First-principles data

We ran DFT-PBE on CaZnO₂ [P-6m2] and found that its lowest zone-center optical phonon frequency (negative if imaginary) is -143.8 cm-1. When Fe₂Co₃Pt₃ [P-4m2] is calculated with DFT-PBE, the electronic density of states near the Fermi level (within about 0.2 eV) is 0.821 states/eV per atom, the spin polarization ratio near the Fermi energy is -47.03 % and the maximum local spin moment is 2.945 μB.